The Si_C–C_i complex in 4H-silicon carbide (P6_3mc, no. 186) (4H polytype, charge +1, spin 1/2, on the quasi-cubic site of C, about Cs symmetry, nucleus: C with 1 C at 1.43 Å and 3 Si at 1.80 to 1.91 Å, part of the defect and with the most spin) was studied in HSE06 (remark: this charge is never the stable one), where its ¹³C hyperfine tensor eigenvalue with the smallest absolute value equals 11.7 MHz, its ¹³C hyperfine tensor eigenvalue with the second-largest absolute value equals 14.3 MHz, its largest-magnitude principal value of the ¹³C hyperfine tensor equals 180 MHz and its core polarisation term of the ¹³C isotropic HFCC equals -66.4 MHz.